Simulation summary

Task: estimate the r2SCAN result for MoS2 (P63/mmc) (remark: a coarse k-mesh leaves it low).
Answer: high-frequency dielectric constant 14.7
When MoS2 (2H, P63/mmc) is measured, the electronic permittivity is 15.2 (in the basal plane, infrared reflectivity).

Task: estimate the r2SCAN result for rhombohedral bismuth telluride (R3̄m) (remark: a coarse k-mesh leaves it low).
Answer: high-frequency dielectric constant 22.7
Experiment gives Bi2Te3 (phase not stated) an electronic permittivity of 85 (in the basal plane, 15 K, infrared reflectance).

Q: What does r2SCAN give for TiO2 (P42/mnm) (remark: a coarse k-mesh leaves it low)?
A: The high-frequency dielectric constant is 7.0.
In the lab, it shows an electronic permittivity of 7 (rutile).

Q: What does HSE06 give for tetragonal zinc tin antimonide (I4̄2d) (remark: a coarse k-mesh leaves it low)?
A: The high-frequency dielectric constant is 11.8.

Task: estimate the r2SCAN result for cubic copper(I) chloride (F4̄3m) (remark: a coarse k-mesh leaves it low).
Answer: high-frequency dielectric constant 4.5
Experimentally, it has an electronic permittivity of 3.57 (zincblende).

Q: What does r2SCAN give for Si (Fd-3m) (remark: a coarse k-mesh leaves it low)?
A: The high-frequency dielectric constant is 11.4.
When Si (diamond, Fd-3m) is measured, the electronic permittivity is 11.7 (300 K).